| Compound | Functional | Zr-F distance (reacting bond in the first reactant) [Å] | Zr-F Mayer bond order (reacting bond in the first reactant) | Hirshfeld charge on the Zr in the first reactant [e] |
|---|---|---|---|---|
| insertion reaction ZrF4 + SiF2 → Zr(SiF3)F3 in the gas phase | ωB97X-D3(BJ) | 1.90 | 0.92 | 1.06 |